Computed values

| Compound | Theory | Remark | Si-I distance in the transition state (breaking bond) [Å] | Magnitude of the transition state's imaginary frequency (rigid slab) [cm-1] | Net Bader charge on the adsorbate in the transition state [e] | Zero-point correction to the forward barrier [eV] |
|---|---|---|---|---|---|---|
| SiI₂N(CH₃)₂* dissociation to SiIN(CH₃)₂* + I* on the Ti₅Si₃(0001) surface exposing both Si and Ti | rev-vdW-DF2 | the program warned about an electronic state | 4.14 | 31 | -1.26 | -0.02 |